{"formula": "NaBTeO5", "sg": "Pna21, no. 33", "xc": "r²SCAN", "enthalpy of formation [eV/atom]": -1.75}
{"formula": "Hf15MoC16", "sg": "Im-3m, no. 229", "xc": "r²SCAN", "enthalpy of formation [eV/atom]": -1.01}
{"formula": "Ga2(CN2)3", "sg": "R-3c, no. 167", "xc": "HSE06", "enthalpy of formation [eV/atom]": 0.02}
{"formula": "CaY6ThC10", "sg": "Pm, no. 6", "xc": "r²SCAN", "enthalpy of formation [eV/atom]": -0.40}
{"formula": "BaY2S4", "sg": "Pnma, no. 62", "xc": "r2SCAN+rVV10", "enthalpy of formation [eV/atom]": -2.51}
{"formula": "Zn2Ga2O5", "sg": "Cmcm, no. 63", "xc": "r²SCAN", "enthalpy of formation [eV/atom]": -1.82}
{"formula": "Sr2ScAlO5", "sg": "Ima2, no. 46", "xc": "r²SCAN", "enthalpy of formation [eV/atom]": -3.40}
{"formula": "CaFeTeO6", "sg": "P312, no. 149", "xc": "r2SCAN+U", "enthalpy of formation [eV/atom]": -1.82}
{"formula": "HfNF", "sg": "Pmmn, no. 59", "xc": "r2SCAN+rVV10", "enthalpy of formation [eV/atom]": -2.84}
{"formula": "PbS", "sg": "C2/c, no. 15", "expt.": "PbS (cubic, Fm-3m): formation enthalpy = -98.3 kJ/mol (298 K)", "xc": "r2SCAN+rVV10", "enthalpy of formation [eV/atom]": -0.63}
{"formula": "Al5GeSe4", "sg": "P-3m1", "xc": "r²SCAN", "enthalpy of formation [eV/atom]": -0.60}
{"formula": "ScCoPtGa", "sg": "F-43m", "xc": "r²SCAN", "enthalpy of formation [eV/atom]": -0.78}
{"formula": "Ge2S3", "sg": "P-31m, no. 162", "xc": "HSE06", "enthalpy of formation [eV/atom]": -0.34}
{"formula": "Ba2Nb5HO9", "sg": "P4/mmm", "xc": "r²SCAN", "enthalpy of formation [eV/atom]": -2.67}
{"formula": "Cs2CaCdCl6", "sg": "Fm-3m, no. 225", "xc": "r2SCAN+rVV10", "enthalpy of formation [eV/atom]": -2.28}
{"formula": "MgHg30Be8TcSe40", "sg": "P1", "xc": "r2SCAN+rVV10", "enthalpy of formation [eV/atom]": -0.36}
{"formula": "Ag2MgO4", "sg": "I41/a, no. 88", "xc": "r²SCAN", "enthalpy of formation [eV/atom]": -0.86}
{"formula": "orthorhombic CaHfO3", "sg": "Pnma, no. 62", "expt.": "formation enthalpy = -433 kcal/mol (298 K)", "xc": "PBE0", "enthalpy of formation [eV/atom]": -3.48}
{"formula": "SnV2Br6", "sg": "P312", "xc": "r2SCAN+rVV10", "enthalpy of formation [eV/atom]": -1.07}
{"formula": "AcGaO3", "sg": "Imma", "xc": "r²SCAN", "enthalpy of formation [eV/atom]": -2.96}
{"formula": "Ir8Pd3Hg3CdGa3Al6", "sg": "Pmm2", "xc": "r²SCAN", "enthalpy of formation [eV/atom]": -0.70}
{"formula": "Bi2CoIrSe2", "sg": "P21", "xc": "r2SCAN+rVV10", "enthalpy of formation [eV/atom]": -0.22}
{"formula": "ZnBe4O5", "sg": "Cmc21, no. 36", "xc": "HSEsol", "enthalpy of formation [eV/atom]": -2.63}
{"formula": "Li2WO4·H2O", "sg": "Cc, no. 9", "xc": "r²SCAN", "enthalpy of formation [eV/atom]": -1.98}